1. TaPd3 (#59), (100) facet, 6.8 Å film: PET-OMAD-S (machine-learned potential) surface energy γ 1.97 J m-2